DFT results

YMoN3 (space group No. 15) by r2SCAN => shear modulus 43.2 GPa, Young's modulus of elasticity 105 GPa, Poisson's ratio 0.21, mass per unit volume 5.06 g cm⁻³, bulk modulus 41.7 GPa, universal anisotropy factor A_U 2.2
Fr2MnBr6 (space group No. 225) by r2SCAN+U+rVV10 shifted to the HSE06 gap => 589 nm absorption coefficient due to k-conserving transitions 37 per μm, ideal PCE at 0.5 μm absorber thickness (direct transitions only) 23.6 %
RbCdInP2 (space group C2/m) by r2SCAN => r²SCAN bandgap excluding SOC 0.88 eV
CaGeO3 (space group No. 2) by HSE06 => calculated bandgap energy 5.22 eV
Li2RhNpO6 (space group P21/c) by r2SCAN => spin polarization at E_F -100 %
Sc4GeBr6 (space group No. 55) by r2SCAN+rVV10 => ρ × λ (worst axis) 340 ×10⁻¹⁶ Ω m²
Rh2(SO4)3 (space group No. 148) by r2SCAN => Pugh ratio (K/G) 1.73, longitudinal sound velocity 5.83 km/s, transverse sound velocity 3.33 km/s, average sound speed v_avg 3.70 km/s, Θ_D 475 K, lower limit of lattice thermal conductivity 1.3 W m-1 K-1
Ba3Pd4Au4 (space group No. 217) by r2SCAN => plasma frequency ω_p 1.46 eV, root mean square (RMS) electron velocity on the Fermi surface 3.70 ×10⁵ m/s, ρ_0λ product 101 ×10⁻¹⁶ Ω m²
FeNpI6 (space group No. 162) by r2SCAN+U+rVV10 => opposite-spin valence band edge below the VBM 0.07 eV, opposite-spin CBM relative to the overall CBM 0.82 eV
YbPtGe (space group No. 62) by r2SCAN => formation enthalpy -1.10 eV per atom
AgCrSnSe4 (space group No. 74) by r2SCAN => energy above the hull (EAH) 0.0 meV per atom, cohesion energy 3.37 eV per atom, mass per unit volume 5.91 g cm⁻³, energy of formation including the spin-orbit interaction -0.546 eV per atom [measured: AgCrSnSe4 (spinel, Fd-3m): density = 5.978 g/cm³ (X-ray density)]
TiO(SeO4) (space group No. 62) by r2SCAN => calculated min. direct gap 2.73 eV